According to r2SCAN meta-GGA, Y2VAsO8 [I-4] has a B0 of 158 GPa.

According to GGA-PBEsol, Sc4CuAuAg6 [I4mm] has a B0 of 110 GPa.

According to GGA-PBEsol, TaCoCuAl [F-43m] has a B0 of 204 GPa.

According to SevenNet-0 (machine-learned potential), CaRu2S6 [P-31m] has a B0 of 84 GPa.